DFT results

crystal  space group  theory  remark  energy of mixing from CoNiCu2 and CoNiPd2 in the Pmm2 structure [meV/atom]
orthorhombic CoNiCuPd  No. 25  DFT-PBEsol  doubtful: it includes the strain energy of another functional's geometry  -18.25